Formula; Symmetry; Case; Functional; Remark; Result
Cd2GeSe4; I-42m; -; DFT-HSE06; -; "calculated widest band gap in the vicinity of the Fermi level 2.276 eV; calculated ε(lowest unoccupied) − ε(highest occupied) 2.276 eV"
CsRhSe2; P-3m1, no. 164; Rh(i)[0], supercell size: 36 atoms; vdW-DF-cx; -; "total spin magnetic moment of the cell 0.998 μB; maximum site-projected spin moment 0.374 μB"
LaO2; P-1, no. 2; (010) slab, 12.7 Å thick layer; vdW-DF2; doubtful; electron work function 3.87 eV
NbAuAl; I4mm, no. 107; -; DFT-PBEsol; -; N(E) within ~0.4 eV of EF 0.495 states/eV per atom
AlAsSe3; C2/m, no. 12; V(Al)[0], 30-atom cell, μi = μi(pure element); r²SCAN+D3(BJ); -; formation energy 3.61 eV
Pd4Ni; I4/mmm, no. 139; (101) slab, 8.1 Å thick layer; DFT-r2SCAN; -; spin polarization near the Fermi level -61.58 %
MgPd3O6; Cmmm; neutral Mg vacancy, 40-atom cell; r²SCAN+rVV10; -; "total spin magnetic moment of the cell 2 μB; maximum site-projected spin moment 0.255 μB"
Ga3Al2N2Sb3; Cm, no. 8; -; DFT-PBEsol; -; elastic Debye temperature θD 262.2 K
CaAuIn; Pnma, no. 62; (100) slab, 10.9 Å thick layer; DFT-HSE06; doubtful: it includes the strain energy of another functional's geometry; surface formation energy 0.87 J/m2
MnNb2Ge; Ama2, no. 40; -; DFT (LDA); -; atomic volume 14.7 Å^3/atom
Fe5Pd7; C2/m, no. 12; (100) slab, 6.6 Å thick layer; DFT-r2SCAN; -; surface formation energy 2.16 J/m2
Pd3Au4; Immm, no. 71; (010) slab, 3.9 Å thick layer; MS0; doubtful: it includes the strain energy of another functional's geometry; surface formation energy 1.54 J/m2
HfNb2Mo8; C2/m; (110) surface, 9.3 Å film; DFT-r2SCAN; -; surface formation energy 3.18 J/m2
Au5Sn2Sb2; C2/m, no. 12; -; N12; doubtful: it includes the strain energy of another functional's geometry; heat of formation -0.02 eV/atom
2H-NbS2; -; Se(S), on 1 of 16 sublattice sites; HISS; doubtful: the cells may differ in a second way, such as a distortion that only some of them made, so their differences needn't come from the stated change; N(E) within ~0.4 eV of EF 0.413 states/eV per atom
Ta2NbCN2; P3m1; (11-20) surface, 7.4 Å film; DFT-r2SCAN; -; electron work function 4.44 eV
YNi4P2; P4_2/mnm, no. 136; (001) slab, 5.3 Å thick layer; MVS; -; electron work function 4.04 eV
YScAl2N4; P2/m; Sn substituting for Sc, 1 in 4; DFT-PBEsol; -; "calculated widest band gap in the vicinity of the Fermi level 0.901 eV; calculated ε(lowest unoccupied) − ε(highest occupied) 0.000 eV"
SrCuO6I; P312, no. 149; (11-20) slab, 5.1 Å thick layer; DFT-r2SCAN; -; surface formation energy 1.10 J/m2
Nb8Mn; I4/mmm, no. 139; V(Nb)[0] (14-fold site), Mn-rich case, periodic cell with 27 atoms; DFT-HSE06; doubtful: it includes the strain energy of another functional's geometry; formation energy 3.78 eV
In3NAsSb; Cm, no. 8; -; PET-OMAD-S (machine-learned potential); -; atomic volume 25.4 Å^3/atom
Fe6GaGe; P-6m2, no. 187; Ge(Fe)[0] (site 2 of 2), supercell size: 24 atoms; vdW-DF-cx; -; "N(E) within ~0.4 eV of EF 0.839 states/eV per atom; spin polarization near the Fermi level -29.58 %; total spin magnetic moment of the cell 35.24 μB; maximum site-projected spin moment 2.183 μB"
sphalerite (ZnS); -; Pd(Zn), on 1 of 16 sublattice sites; MS0; doubtful: it includes the strain energy of another functional's geometry; substitutional energy 2.80 eV
AlGa3Te10; Cm, no. 8; -; r²SCAN+rVV10; doubtful; direction-averaged hole mass mh (harmonic mean) 0.522 mₑ